PtGeO<sub>2</sub> in #99 by rev-vdW-DF2 => formation energy from the elements -0.55 eV/atom
Ga3PAsSb in P3m1 by LDA => formation energy from the elements -0.24 eV/atom
ordered Sn<sub>0.375</sub>Si<sub>0.625</sub> in #156 by PET-MAD-S 1.6 (machine-learned potential) => formation energy from the elements 0.21 eV/atom
Hf<sub>2</sub>GeTiO<sub>8</sub> in #6 by PBEsol => formation energy from the elements -2.90 eV/atom
NiCoRuGe<sub>6</sub> in #156 by MACE-MPA-0 (machine-learned potential) => formation energy from the elements -0.13 eV/atom
Mo<sub>3</sub>Zr<sub>3</sub>C<sub>2</sub>N<sub>4</sub> in #156 by r2SCAN => formation energy from the elements -0.75 eV/atom
MnCoTe2 in P-3m1 by PBEsol (remark: doubtful: it relaxed to a cell whose proportions differ from the given one's by over 8%) => formation energy from the elements -0.07 eV/atom
MnAgBO<sub>3</sub> in #15 by PBE+U => formation energy from the elements -1.93 eV/atom
ZnPtZr<sub>2</sub> in #99 by LAK (remark: doubtful: it includes the strain energy of another functional's geometry) => formation energy from the elements -0.61 eV/atom
ZnCaNI in #160 by PBE => formation energy from the elements -0.56 eV/atom
Al<sub>4</sub>NiO<sub>7</sub> in #63 by PBE+U => formation energy from the elements -3.01 eV/atom
WGeSi in I4mm by SCAN (remark: doubtful: it includes the strain energy of another functional's geometry) => formation energy from the elements -0.07 eV/atom
Zr2AlC MAX phase in P63/mmc by revTPSS (remark: doubtful: it includes the strain energy of another functional's geometry) => formation energy from the elements -0.76 eV/atom
Sn<sub>4</sub>NbS<sub>8</sub>Se<sub>2</sub> in #156 by r2SCAN (remark: doubtful: it includes the strain energy of another functional's geometry) => formation energy from the elements -0.58 eV/atom
Ni4GeSi in C2/m by r2SCAN (remark: doubtful: it includes the strain energy of another functional's geometry) => formation energy from the elements -0.27 eV/atom
MoTiSe<sub>4</sub> in #164 by PET-MAD-S 1.6 (machine-learned potential) (remark: doubtful: it includes the strain energy of another functional's geometry) => formation energy from the elements -0.89 eV/atom
Zr<sub>2</sub>PbSrO<sub>6</sub> in #121 by vdW-DF2 (remark: doubtful: it includes the strain energy of another functional's geometry) => formation energy from the elements -3.24 eV/atom
TiIn<sub>2</sub>MgN<sub>4</sub> in #187 by LDA (remark: doubtful: it includes the strain energy of another functional's geometry) => formation energy from the elements -0.67 eV/atom
Li<sub>6</sub>SbPTe<sub>8</sub> in #38 by r2SCAN => formation energy from the elements -0.56 eV/atom
AlAg<sub>2</sub>Li in #221 by PET-MAD-S 1.6 (machine-learned potential) => formation energy from the elements -0.17 eV/atom
ordered Mg<sub>0.5</sub>Zn<sub>0.5</sub>O in #156, ordering with P3m1 symmetry, 33% of pairs unlike by SevenNet-l3i5+D3(BJ) (machine-learned potential) => formation energy from the elements -2.08 eV/atom
ReWS<sub>3</sub>Se in #156 by LDA (remark: doubtful: it includes the strain energy of another functional's geometry) => formation energy from the elements -0.65 eV/atom
Mo<sub>4</sub>TaTi in #38 by PBE => formation energy from the elements -0.12 eV/atom
Al<sub>8</sub>Tc<sub>4</sub>Gd in #139 by PBE+U => formation energy from the elements -0.43 eV/atom